{"formula": "AlAgMg₂", "sg": "P6₃/mmc", "case": "in the Mg₂CuAl lattice", "xc": "DFT-HSE06", "theoretical band gap E_g [eV]": 0.00}
{"formula": "BiInK₂Cl₆", "sg": "R3", "xc": "DFT-HSE06", "theoretical band gap E_g [eV]": 3.29}
{"formula": "Ag2CdSiSe2Te2", "sg": "Fmm2", "case": "+2% biaxial strain in the (001) plane, other dimensions held", "xc": "DFT-PBEsol", "theoretical band gap E_g [eV]": 0.00}
{"formula": "ScB₂ (scandium diboride)", "sg": "Cmcm", "measured": "ScB2 (phase not stated): band gap = 0 eV (metallic, no gap)", "xc": "DFT-HSE06", "theoretical band gap E_g [eV]": 0.00}
{"formula": "Zr3PtS6Se2", "sg": "P3m1", "xc": "HSE06+D3(BJ)", "theoretical band gap E_g [eV]": 1.03}
{"formula": "CaZnGa3", "sg": "I-4m2", "xc": "DFT-r2SCAN", "theoretical band gap E_g [eV]": 0.00}
{"formula": "CsNa2Bi", "sg": "Pmmn", "xc": "DFT-r2SCAN", "theoretical band gap E_g [eV]": 0.39}
{"formula": "langasite-type Ba₃Fe₃Si₂TaO₁₄", "case": "uud spin arrangement", "xc": "DFT-HSE06", "theoretical band gap E_g [eV]": 4.07}
{"formula": "C3H12AlN", "sg": "R3m", "case": "+2.4% biaxial strain in the (11-20) plane", "xc": "HSE06+D3", "theoretical band gap E_g [eV]": 6.60}
{"formula": "C₁₆H₁₆N₂S₄", "sg": "P1̄", "case": "at p = 4 GPa", "xc": "optB88-vdW", "theoretical band gap E_g [eV]": 1.55}
{"formula": "Mg2Sc2O5", "sg": "P63/mmc", "xc": "mTASK", "theoretical band gap E_g [eV]": 4.54}
{"formula": "Ga₂In₅AsSb₆", "sg": "R3m", "xc": "DFT-HSE06", "theoretical band gap E_g [eV]": 0.00}
{"formula": "SnTeS₄", "sg": "P2/m", "case": "+1.5% shear deformation between [100] and [010]", "xc": "N12", "theoretical band gap E_g [eV]": 0.86}
{"formula": "PbInRh₄La₄", "sg": "C2/m", "xc": "DFT-PBEsol", "theoretical band gap E_g [eV]": 0.00}
{"formula": "Fe4O5", "sg": "I4/m", "xc": "DFT-HSE06", "theoretical band gap E_g [eV]": 0.00}
{"formula": "ordered W₀.₅Mo₀.₅O₃", "case": "2D form, ε_biax = -1% in plane", "xc": "PBE0@PBE", "theoretical band gap E_g [eV]": 3.43}
{"formula": "Al₃LaMg₄", "sg": "P4/mmm", "case": "-1% (100) biaxial strain", "xc": "DFT-HSE06", "theoretical band gap E_g [eV]": 0.00}
{"formula": "C₉H₉ClN₂O₂", "sg": "P1̄", "case": "+1.6% (001) biaxial strain", "xc": "HSE06+D3(BJ)", "theoretical band gap E_g [eV]": 3.47}
{"formula": "Ga3Al2As5", "sg": "I-4m2", "case": "+1% biaxial strain in the (001) plane", "measured": "Al0.40Ga0.60As (alloy, F-43m): band gap = 1.92 eV (film, 296 K, band-edge photoluminescence peak energy, composition by AES)", "xc": "DFT-HSE06", "remark": "doubtful: the k-mesh, or the interpolation on it, may be too coarse", "theoretical band gap E_g [eV]": 1.68}
{"formula": "BeCd₅S₃Te₃", "sg": "Cm", "xc": "TPSSh", "theoretical band gap E_g [eV]": 1.55}
{"formula": "AuSr₂LiO₄", "sg": "P4/mmm", "xc": "DFT-PBEsol", "theoretical band gap E_g [eV]": 1.33}
{"formula": "ordered LiAlSe₀.₅S₁.₅", "sg": "P1", "case": "P1 ordered phase, 58% dissimilar pairs", "xc": "SOGGA11-X", "theoretical band gap E_g [eV]": 5.08}
{"formula": "Pb7S5Se2", "sg": "R-3m", "case": "at 6 GPa", "xc": "DFT-HSE06", "theoretical band gap E_g [eV]": 0.43}
{"formula": "TlHf₂C MAX phase", "case": "under uniaxial strain of +3% in the [0001] direction, other dimensions fixed", "xc": "DFT-HSE06", "theoretical band gap E_g [eV]": 0.00}